DFT results

* amorphous oxide of In and Ga in the atomic ratio 1:2, In atom (with a share of the trapped electrons; neighbours O at 2.12, 2.18, 2.20 and 2.26 Å; nearest metal In at 2.92 Å; 3.71 Å from the defect) at interstitial H (charge -1; as a hydroxyl; nearest metals In at 2.5 Å, In at 2.5 Å, In at 2.5 Å, Ga at 2.9 Å and Ga at 3.1 Å): HSE06 ΔSCF on r2SCAN geometries (remark: not checked against measurements; a learned potential made the glass; metals trap two of the electrons, and in HSE06 such forms are almost never as stable as charge +1; includes a lasting rearrangement of the glass; without the cell's charged background, about 0.2 eV higher per unit of positive charge) In 3d XPS binding energy shift vs. the mean over In atoms in the defect-free film -0.33 eV
* amorphous InGaZnO₄, In atom (with a share of the trapped electrons; neighbours O at 2.08, 2.17 and 2.26 Å; nearest metal Ga at 2.64 Å; 1.57 Å from the defect) at an O vacancy with one H 2.2 Å away (charge -1; as H on metal; the missing O was bonded to 1 In, 1 Ga and 1 Zn; the metals nearest to the vacant site are In at 1.6 Å, Ga at 1.7 Å, Zn at 2.5 Å, Zn at 2.7 Å and Ga at 3.7 Å): LAK ΔSCF on r2SCAN geometries (remark: not checked against measurements; a learned potential made the glass; metals trap two of the electrons, and in HSE06 such forms are almost never as stable as charge +1; without the cell's charged background, about 0.2 eV higher per unit of positive charge) In 3d XPS binding energy shift vs. the mean over In atoms in the defect-free film -0.04 eV